β-SiC, substitutional Zn on the Si site, 3C polytype, charge -1, spin 1/2, about C3v symmetry, nucleus: C with 3 Si at 1.82 to 1.84 Å and 1 Zn at 2.01 Å, 3.36 Å from the atom with the most spin, mean of 3 alike
functional: DD-PBE0 on HSE06 geometries
isotropic ¹³C hyperfine coupling constant: 4.16 MHz
anisotropic ¹³C HFC A_aniso (A∥ = A_iso + 2A_aniso): 5.14 MHz
atomic spin population (Voronoi partitioning): 0.047 electrons

C in Fd-3m, Mg on C's site next to S on C's site, charge -1, spin 1/2, about Cs symmetry, nucleus: C with 3 C at 1.50 to 1.52 Å and 1 S at 1.84 Å, 1.84 Å from the atom with the most spin
functional: r2SCAN on HSE06 geometries
remark: this charge is never the stable one; probably depends on the cell's size; in a test radical the isotropic part was over 25% off the all-electron value
isotropic ¹³C hyperfine coupling constant: 171 MHz
anisotropic ¹³C HFC A_aniso (A∥ = A_iso + 2A_aniso): 15.5 MHz